Calculations on palladium on a lattice site in diamond-cubic germanium (net spin moment: 1 μB for charge +1, 0 μB for charge 0) with HSE06 hybrid DFT (remark: the spin is unsure) yield an E(+/0) - E_VBM of 0.03 eV and an E_CBM - E(+/0) of 0.76 eV. With HSE06 hybrid DFT, we obtain for silicon incorporated on the oxygen sublattice in cubic lanthanum oxide [No. 206] (remark: r2SCAN misplaces the host's 4f levels; the host's gap may be too narrow) an E(0/2-) - E_VBM of 4.38 eV and an E_CBM - E(0/2-) of 0.57 eV. With r2SCAN meta-GGA, we obtain for oxygen incorporated on the arsenic sublattice neighboring silicon incorporated on the aluminum sublattice in zinc-blende aluminum arsenide [No. 216] (lowest-energy configuration for each charge state) (remark: not checked against measurements) an E(+/0) - E_VBM of 0.50 eV, a pressure coefficient of the (+1/0) transition level relative to the valence band maximum of -17 meV/GPa and a rate of change with pressure of E_C − E_T for the (+1/0) level of -3 meV/GPa. Calculations on palladium incorporated on the cadmium sublattice in cubic cadmium telluride with HSE06 hybrid DFT (remark: spin-orbit coupling matters here, and is left out; less sure for a partly filled d or f shell) yield an E(+/0) - E_VBM of 0.13 eV, an E_CBM - E(+/0) of 1.45 eV, an E(0/-) - E_VBM of 0.74 eV and an E_CBM - E(0/-) of 0.84 eV.